{"compound": "tetragonal YAu4Sn(101) slab", "space_group": "P4/mmm", "system": "13.5 Å thick", "method": "HSEsol", "density of states within about 0.2 eV of the Fermi level [states/eV per atom]": 0.320}
{"compound": "Ti2TaGe", "space_group": "P4/mmm", "system": "(110) surface, 4.7 Å film", "method": "r²SCAN+SOC", "density of states within about 0.2 eV of the Fermi level [states/eV per atom]": 1.298}
{"compound": "Ba2SmCu3O6", "space_group": "P4/mmm", "system": "(101) surface, 3.7 Å film", "method": "DFT-PBEsol", "density of states within about 0.2 eV of the Fermi level [states/eV per atom]": 1.041, "spin polarisation near the Fermi level [%]": 15.99, "largest spin moment on one atom [μB]": 4.915}
{"compound": "Pd6InBi2", "system": "(10-10)-cut slab, roughly 13 angstroms thick, using the ordered phase's crystallographic axes, outermost palladium atoms replaced by silver", "method": "DFT-HSE06", "density of states within about 0.2 eV of the Fermi level [states/eV per atom]": 0.380}
{"compound": "tetragonal Zr4RuRh(110) slab", "space_group": "P4/mmm", "system": "4.6 Å thick", "method": "DFT-PBEsol", "density of states within about 0.2 eV of the Fermi level [states/eV per atom]": 1.246}
{"compound": "NbVB", "space_group": "I4/mmm", "system": "(001) surface, 19.5 Å film", "method": "DFT-HSE06", "density of states within about 0.2 eV of the Fermi level [states/eV per atom]": 0.485}
{"compound": "Ag2In3Bi", "space_group": "Fmm2", "system": "(110) surface, 4.9 Å film", "method": "DFT-r2SCAN", "density of states within about 0.2 eV of the Fermi level [states/eV per atom]": 0.385}
{"compound": "Sc2HfGa", "space_group": "P4/mmm", "method": "DFT-PBEsol", "density of states within about 0.2 eV of the Fermi level [states/eV per atom]": 0.922, "shear modulus (Hill average) [GPa]": 52.51, "Young's modulus (Hill average) [GPa]": 130.6, "elastic constant C11 [GPa]": 149.2, "elastic constant C12 [GPa]": 34.68, "elastic constant C13 [GPa]": 71.31}
{"compound": "cubic WIr3(111) slab", "space_group": "Pm-3m", "system": "6.7 Å thick", "method": "DFT-PBEsol", "density of states within about 0.2 eV of the Fermi level [states/eV per atom]": 0.687}
{"compound": "tetragonal WCo2Al(110) slab", "space_group": "P4/mmm", "system": "7.6 Å thick", "method": "r²SCAN+rVV10", "density of states within about 0.2 eV of the Fermi level [states/eV per atom]": 0.846}
{"compound": "Nb2CrRuN2", "space_group": "P4mm", "system": "(110) surface, 8.5 Å film", "method": "WC", "density of states within about 0.2 eV of the Fermi level [states/eV per atom]": 0.754}
{"compound": "VNi2Al3", "space_group": "P4/mmm", "system": "(110) surface, 7.8 Å film", "method": "optB86b-vdW", "density of states within about 0.2 eV of the Fermi level [states/eV per atom]": 0.666}
{"compound": "orthorhombic iridium diboride(100) slab", "space_group": "Pmmn", "system": "7.8 Å thick", "method": "rVV10", "density of states within about 0.2 eV of the Fermi level [states/eV per atom]": 0.244}
{"compound": "WMo2CrN4", "space_group": "P-6m2", "method": "DFT (LDA)", "density of states within about 0.2 eV of the Fermi level [states/eV per atom]": 0.514}
{"compound": "rhombohedral YScPd4Sn2(11-20) slab", "space_group": "R-3m", "system": "9.3 Å thick", "method": "DFT-PBEsol", "density of states within about 0.2 eV of the Fermi level [states/eV per atom]": 0.588}
{"compound": "rhombohedral V2Mo3(10-11) slab", "space_group": "R-3m", "system": "7.2 Å thick", "method": "DFT-r2SCAN", "density of states within about 0.2 eV of the Fermi level [states/eV per atom]": 1.043}